## TiAl (No. 123), (111) CTB, 2% biaxial compressive strain in the plane
DFT-r2SCAN results
remark: not checked against measurements; a lower, probably false magnetic state was set aside
planar fault energy: 98.4 mJ/m²

## amorphous In-Ga-Zn oxide (In:Ga:Zn = 5:1:6), O atom (neighbours Ga at 1.82 Å (which has 4 O), Zn at 1.87 Å (4 O), Zn at 1.95 Å (5 O); 2.42 Å from the defect) at interstitial H (charge 0; as H on metal; nearest metals Zn at 1.6 Å, Zn at 1.8 Å, Zn at 2.4 Å, Zn at 3.2 Å and Zn at 3.3 Å)
DFT-r2SCAN results
remark: a learned potential made the glass; the structure isn't a minimum in HSE06; this form is never the stable one in HSE06
s contribution to the local spin moment in the PAW sphere: 0.004 electrons
l = 1 projected spin population in the atom's PAW augmentation sphere: 0.113 electrons

## Si–H bond scission by OH⁻(aq) in the SiGe model cluster Si(GeH3)F2–H, 3 additional explicit H₂O, etchant at 1 mol L⁻¹, associative reaction path
DLPNO-CCSD(T)/CBS//B3LYP-D4 plus ωB97M-V/SMD solvation results
remark: this method missed its lab check
Gibbs free energy of the reactant complex relative to the separated reactants at 25 °C: 36.0 kJ mol⁻¹
G(first intermediate, adduct) − G(separated reactants) at 25 °C: -52.3 kJ mol⁻¹
G_rel(TS2) at 25 °C (Si–H bond rupture, isolated reactants = 0): 27.9 kJ mol⁻¹
ΔG(separated reactants → Int2) at 25 °C, with the bond cleaved and a new substituent on the central atom: 23.4 kJ mol⁻¹
relative free energy of the product complex (PC) at 25 °C, with the sum of the isolated reactants set to zero: -142.7 kJ mol⁻¹

## gaseous SnCpCl3, name: trichloro(cyclopentadienyl)tin
binary-encounter-Bethe (BEB) theory on Hartree-Fock orbitals with an ωB97M-V threshold results
remark: not checked against measurements
total electron ionization cross section at 10 eV: 0.191 Å²
total electron ionization cross section at 12 eV: 0.746 Å²
total electron ionization cross section at 15 eV: 2.84 Å²
total electron ionization cross section at 20 eV: 7.97 Å²
total electron ionization cross section at 30 eV: 15.2 Å²
total electron ionization cross section at 50 eV: 21.2 Å²

## gas-phase dissociative electron attachment e⁻ + Ru(EtCp)(CO)2 → Ru(EtCp)(CO)⁻ + CO
B2GP-PLYP-D3(BJ)//ωB97X-D3(BJ) results
remark: not checked against measurements
thermodynamic threshold energy at 0 K: 1.14 eV

## non-crystalline In-Zn oxide of metal composition In:Zn = 1:2, O atom (neighbours Zn at 1.96 Å (which has 4 O), Zn at 2.00 Å (5 O), In at 2.19 Å (6 O), In at 2.31 Å (6 O); H at 2.23 Å; 2.23 Å from the defect) at interstitial H (charge 0; as H on metal; nearest metals Zn at 1.7 Å, In at 2.1 Å, In at 2.5 Å, Zn at 2.9 Å and Zn at 3.0 Å)
HSE06 on r²SCAN geometries results
remark: a learned potential made the glass; the structure isn't a minimum in HSE06; this form is never the stable one in HSE06
¹⁷O isotropic hyperfine coupling constant: -43.0 MHz
smallest-magnitude principal component of the oxygen-17 hyperfine interaction: -14.0 MHz
intermediate-magnitude principal component of the oxygen-17 hyperfine interaction: -14.0 MHz
¹⁷O hyperfine principal value (largest in magnitude): -102 MHz

## NH adsorbed on Ru(0001) bearing a monolayer H overlayer in fcc hollows, intact molecule, surface coverage 0.99 nm^-2
vdW-DF2 results
remark: not checked against measurements; at best metastable, as a reacted form is lower in r2SCAN+rVV10; a bond of the surface opens
Ead (negative values indicate attraction to the surface): -3.39 eV

## amorphous SiO2 with 4.1 OH per nm², reaction Ru(chd)(CO)3 → Ru(chd)(CO)2* + CO (Ru(chd)(CO)3 = tricarbonyl(1,3-cyclohexadiene)ruthenium) at a full inhibitor layer of bis(dimethylamino)dimethylsilane (bound by SiMe2(NMe2)2 + H* → SiC4H12N* + C2H7N; 2.1 per nm²), less one molecule per cell,, 1.45 nm² cell, gas at 10 Pa
transition-state theory on ωB97M-V//r²SCAN+rVV10 results
remark: not checked against measurements; one patch of a glass that a learned potential made; the reference layer relaxed to a lower form; the slab has a lower form; with estimated vibrations
Arrhenius activation energy at 250 °C, relative to the adsorbed state: 1.40 eV
log10 of the forward rate constant from the adsorbed state (s⁻¹) at 250 °C: 1.0
log10 of the reverse rate constant in s⁻¹ at 250 °C: 10.1
Ea,des of the gaseous product at 250 °C (Arrhenius): 0.22 eV
log10 of the rate coefficient for desorption of the gaseous product in s⁻¹ at 250 °C: 11.4
log10 of the probability of reaction per gas-surface collision at 250 °C: -10.7

## solid C8H22Cl2N2Si3 (SMILES C[Si](C)(C)N1CCN([Si](C)(C)C)[Si]1(Cl)Cl), molecular crystal, space group Pbcn, 4 formula units per primitive cell
PBE0-D4//rev-vdW-DF2 results
remark: the same calculation in rev-vdW-DF2 missed its lab check on differences between like compounds
sublimation energy excluding zero-point and thermal contributions: 98.1 kJ mol⁻¹
estimated sublimation enthalpy ΔH_sub at 298 K (static ΔE_sub − 2RT): 93.2 kJ mol⁻¹
D4 term of the sublimation energy excluding zero-point and thermal effects: 107.7 kJ mol⁻¹

## non-crystalline In-Ga oxide of metal composition In:Ga = 1:5, O atom (neighbours Ga at 1.85 Å (which has 4 O), Ga at 1.93 Å (5 O), Ga at 1.99 Å (5 O); 1.76 Å from the defect) at an O vacancy (charge +1; the missing O was bonded to 3 Ga; nearest metals Ga at 1.5 Å, Ga at 2.4 Å, Ga at 2.7 Å, Ga at 2.8 Å and Ga at 3.1 Å)
LAK on r²SCAN geometries results
remark: not checked against measurements; a learned potential made the glass; it may ionize in a larger cell; this form is never the stable one in HSE06
¹⁷O isotropic hyperfine coupling constant: -66.2 MHz
smallest-magnitude principal component of the oxygen-17 hyperfine interaction: -59.5 MHz
intermediate-magnitude principal component of the oxygen-17 hyperfine interaction: -59.6 MHz
¹⁷O hyperfine principal value (largest in magnitude): -79.7 MHz

## transition state on the gas-phase abstraction pathway from B(CH3)3 + H to B(CH2)(CH3)2 + H2, reaction path with spin multiplicity 2
ωB97X-D3(BJ) results
breaking carbon–hydrogen bond distance: 1.31 angstrom
C–H Mayer BO (bond being broken): 0.52
incipient H–H bond length: 0.99 angstrom
Mayer bond order of the forming H-H bond: 0.41

## amorphous Si3N4 with 4.3 NH2 and 4.3 NH per nm², reaction N-[C2H6ClSi]* + Ru(EtCp)2 → N-Ru(EtCp)* + [C2H6ClSi]EtCp (Ru(EtCp)2 = bis(ethylcyclopentadienyl)ruthenium) at a full inhibitor layer of dichlorodimethylsilane (bound by SiMe2Cl2 + H* → SiC2H6Cl* + HCl; 2.6 per nm²), less one molecule per cell,, 1.16 nm² cell, gas at 10 Pa
transition-state theory on HSE06-D3(BJ)//r²SCAN+rVV10 results
remark: not checked against measurements; from a constrained structure, not a true saddle; its edge-sharing tetrahedra may be unusually reactive; one patch of a glass that a learned potential made; the slab has a lower form; with estimated vibrations
log10 of the forward rate constant from the adsorbed state (s⁻¹) at 250 °C: -46.4

## non-crystalline In-Ga oxide of metal composition In:Ga = 3:1, O atom (bonded to 3 In at 2.03 to 2.10 Å), melt-quench model no. 1, without defects
HSE06 on r²SCAN geometries results
remark: such values missed their lab check; a learned potential made the glass
electric quadrupole coupling constant C_Q of the O-17 nucleus: 3.75 MHz

## gaseous InCl2(OSiMe3), name: dichloro(trimethylsiloxo)indium
ωB97X-D3(BJ) results
shortest central atom–ligand distance d(In–Cl): 2.286 angstrom
longest center-to-ligand In–Cl distance: 2.297 angstrom
In–O separation: 1.940 angstrom
bond angle ∠(Cl–In–Cl): 119 degrees
smallest angle subtended at indium by its chlorine and oxygen neighbours: 120 degrees
largest Cl–In–O bond angle: 121 degrees

## amorphous InGaZnO4 with a low mass density of 4.75 g cm⁻³, In atom (neighbours O at 2.06, 2.07, 2.18, 2.22 and 2.27 Å; nearest metal Ga at 3.07 Å; 5.11 Å from the defect) at an O vacancy (charge +1; the missing O was bonded to 1 In, 2 Ga and 1 Zn; nearest metals Ga at 1.9 Å, Ga at 2.1 Å, In at 2.3 Å, Zn at 2.5 Å and Ga at 2.9 Å)
HSE06 on r²SCAN geometries results
remark: not checked against measurements; a learned potential made the glass; this method's Ga and In couplings were 30 to 70% too small in two measured radicals; the isotropic part lacks core polarization; this form is never the stable one in HSE06
isotropic part of the ¹¹⁵In hyperfine tensor: 145 MHz
principal value of A(¹¹⁵In) with the smallest magnitude: 142 MHz
principal value of A(¹¹⁵In) with the second-largest magnitude: 143 MHz
largest-magnitude principal value of the ¹¹⁵In hyperfine tensor: 150 MHz

## Ta-substituted InGaZnO4 (R3m, 11.1% of the Ga sublattice, 1.4×10²¹ cm⁻³), Ga/Zn layer-ordered crystal, periodic neutral dopants, pristine r2SCAN cell, no SOC
DFT-r2SCAN results
remark: not checked against measurements
free electrons per dopant: 2

## clean (001) face of HfO2 in the monoclinic phase, C atom (in C5H7O2; bonded to O and 2 C; one of 2 alike) of reacted acetylacetone (enol) (split into C5H7O2 (on Hf) and H (on O)), areal coverage of 0.95 per square nanometer
r²SCAN ΔSCF on r²SCAN+rVV10 geometries results
remark: not checked against measurements; the surface is metastable, as it has a lower form; other products may be lower; less sure, as electrons probably drifted into a level that the hole pulls down
C 1s BE relative to C coordinated to O and 2 C in acetylacetone vapor (1.31, 1.38 and 1.49 Å from the adjacent heavy atoms): 0.26 eV
final-state (screening) part of the C 1s shift (relative to C bonded to O and 2 C in gaseous Hacac, 1.31, 1.38 and 1.49 Å from its heavy neighbours): -1.42 eV

## breaking of the Si–Ge bond in the SiGe model compound Si(GeH3)(OH)2-GeH3 by the HO2⁻ ion (its O–O bond remaining unbroken) under aqueous conditions, 3 additional explicit H₂O, etchant at 1 mol L⁻¹, associative reaction path
ωB97M-V/SMD//B3LYP-D4 results
remark: this method missed its lab check
Gibbs free energy of the reactant complex relative to the separated reactants at 25 °C: -16.5 kJ mol⁻¹
free energy of the Si–O bond-forming transition state TS1 relative to the isolated reactants at 25 °C: 19.2 kJ mol⁻¹
G(first intermediate, adduct) − G(separated reactants) at 25 °C: -10.3 kJ mol⁻¹
G_rel(TS2) at 25 °C (Si–Ge bond rupture, isolated reactants = 0): -4.4 kJ mol⁻¹
ΔG(separated reactants → Int2) at 25 °C, with the bond cleaved and a new substituent on the central atom: -23.7 kJ mol⁻¹
Gibbs energy ΔG of transition state 3 (hydrogen transfer step) with respect to infinitely separated reactants at 25 °C: -6.6 kJ mol⁻¹

## wurtzite GaN (P63mc), Ca on Ga's site, in its lowest form at each charge
HSEsol results
remark: not checked against measurements
P_min (q = -1, EF at VBM), lowest principal value of the elastic dipole tensor Pij (P > 0 for expansion): 13.6 eV
intermediate principal value of the force dipole tensor (elastic dipole, positive for dilation of the crystal) in the -1 charge state, EF at the valence band top: 14.4 eV
largest principal value of the elastic dipole tensor in charge state -1 with the Fermi level at the VBM (positive for lattice expansion): 14.4 eV

## interstitial O at the asymmetric 52.2° grain boundary (3 -4 0)/(2 -11 10) (Σ75) in bcc Mo, site ranked 11 of 142 from the most stable by a learned potential, 0.67 solute atoms per nm²
DFT-r2SCAN results
remark: not checked against measurements
binding energy relative to the solute's most stable bulk Mo site, negative when bound: -2.22 eV

## gaseous TeMeCl, name: chloro(methyl)tellurium
PBE0-D3(BJ)//ωB97X-D3(BJ) results
remark: not checked against measurements
VIE: 8.30 eV
IE_ad: 8.24 eV
vertical first electron affinity: 0.44 eV
AEA: 1.48 eV
anion vertical detachment energy: 2.50 eV

## amorphous In-Ga-Zn oxide (In:Ga:Zn = 5:1:3), Zn atom (bonded to 4 O; 3.83 Å from the defect) at an O vacancy holding one H (charge -1; as H on metal; the missing O was bonded to 1 Ga and 2 Zn; nearest metals In at 1.6 Å, In at 1.8 Å, Zn at 1.9 Å, Zn at 3.5 Å and In at 3.6 Å)
HSE06 on r²SCAN geometries results
remark: such values missed their lab check; a learned potential made the glass; it may ionize in a larger cell; metals trap two of the electrons, and in HSE06 such forms are almost never as stable as charge +1; the sign means little, as η is near 1
⁶⁷Zn quadrupole coupling constant (C_Q): 18.2 MHz

## Si (Fd-3m) substitutionally doped with 1.5×10²¹ cm⁻³ Tl (3.12 at.%), periodic neutral impurities, r2SCAN lattice of the undoped host, spin-orbit coupling neglected
DFT-r2SCAN results
remark: not checked against measurements
hole–dopant scattering potential (rms matrix element × cell volume) for states 0.82 Å⁻¹ apart and 0.32 eV from the band edge: 160 eV Å³

## amorphous Ga-Zn oxide (Ga:Zn = 2:1), Ga atom (with a share of the trapped electrons; neighbours O at 1.90, 1.95 and 1.95 Å; nearest metal Ga at 2.50 Å; 1.09 Å from the defect) at an O vacancy holding one H (charge -1; as H on metal; the missing O was bonded to 2 Ga and 2 Zn; nearest metals Ga at 1.1 Å, Ga at 1.7 Å, Zn at 2.5 Å, Ga at 3.2 Å and Zn at 3.4 Å)
LAK on r²SCAN geometries results
remark: such values missed their lab check; a learned potential made the glass; metals trap two of the electrons, and in HSE06 such forms are almost never as stable as charge +1; includes a lasting rearrangement of the glass
⁷¹Ga NMR quadrupolar coupling parameter C_Q: -27.1 MHz
EFG tensor asymmetry: 0.61